According to r2SCAN+rVV10, CaLa2ScBi4 (P2/m) has a wavelength (dip in reflectance) of 600 nm and a reflectance (dip in reflectance) of 31 %.
According to r²SCAN, LaAg3Ti4O12 (No. 204) has a wavelength (dip in reflectance) of 480 nm and a reflectance (dip in reflectance) of 22 %.
At the r²SCAN level, HfZrNi4Al2 (No. 187) shows a wavelength (dip in reflectance) of 630 nm and a reflectance (dip in reflectance) of 41 %.
According to r²SCAN, full-Heusler Fe2CrGa has a wavelength (dip in reflectance) of 520 nm and a reflectance (dip in reflectance) of 52 %.
According to r²SCAN, Zr3Rh4 (No. 148) has a wavelength (dip in reflectance) of 430 nm and a reflectance (dip in reflectance) of 49 %.
At the r²SCAN level, Sc4Pt7Ga6 (No. 229) shows a wavelength (dip in reflectance) of 520 nm and a reflectance (dip in reflectance) of 44 %.
According to r²SCAN, LaTiIr2Al (No. 119) has a wavelength (dip in reflectance) of 610 nm and a reflectance (dip in reflectance) of 45 %.
At the r2SCAN+rVV10 level, La6As3Se2S (No. 12) shows a wavelength (dip in reflectance) of 390 nm and a reflectance (dip in reflectance) of 24 %.
At the r²SCAN level, AgGa6Sn (No. 2) shows a wavelength (dip in reflectance) of 650 nm and a reflectance (dip in reflectance) of 79 %.
According to r²SCAN, TaAgAu4 (No. 123) has a wavelength (dip in reflectance) of 460 nm and a reflectance (dip in reflectance) of 46 %.
At the r²SCAN level, ScMg2Pd (No. 216) shows a wavelength (dip in reflectance) of 500 nm and a reflectance (dip in reflectance) of 41 %.
According to r²SCAN, Ca2RuAl3 (No. 166) has a wavelength (dip in reflectance) of 720 nm and a reflectance (dip in reflectance) of 52 %.
At the r²SCAN level, Sc4CO (Imma) shows a wavelength (dip in reflectance) of 460 nm and a reflectance (dip in reflectance) of 28 %.
According to r²SCAN, SrPdAgAs2 (No. 129) has a wavelength (dip in reflectance) of 500 nm and a reflectance (dip in reflectance) of 25 %.
According to r2SCAN+rVV10, Y6PtTe5 (No. 12) has a wavelength (dip in reflectance) of 490 nm and a reflectance (dip in reflectance) of 25 %.
At the r²SCAN level, Ca2Ni4GeSi (No. 164) shows a wavelength (dip in reflectance) of 530 nm and a reflectance (dip in reflectance) of 42 %.
At the r²SCAN level, Y10RuAl3 (No. 194) shows a wavelength (dip in reflectance) of 630 nm and a reflectance (dip in reflectance) of 52 %.
At the r²SCAN level, Ba2InAl4Ge3 (No. 115) shows a wavelength (dip in reflectance) of 700 nm and a reflectance (dip in reflectance) of 55 %.
According to r²SCAN, Li3TbBi2 (No. 164) has a wavelength (dip in reflectance) of 510 nm and a reflectance (dip in reflectance) of 39 %.
According to r²SCAN, Ti5Nb2Rh (No. 42) has a wavelength (dip in reflectance) of 400 nm and a reflectance (dip in reflectance) of 51 %.
At the r²SCAN level, Ba2Pt4InSb3 (No. 115) shows a wavelength (dip in reflectance) of 740 nm and a reflectance (dip in reflectance) of 52 %.
According to r²SCAN, Hf2AgZn6 (P6/mmm) has a wavelength (dip in reflectance) of 480 nm and a reflectance (dip in reflectance) of 48 %.
At the r2SCAN+rVV10 level, NiVTe (No. 164) shows a wavelength (dip in reflectance) of 720 nm and a reflectance (dip in reflectance) of 41 %.
According to r²SCAN, Rh4GaSi3 (No. 146) has a wavelength (dip in reflectance) of 650 nm and a reflectance (dip in reflectance) of 40 %.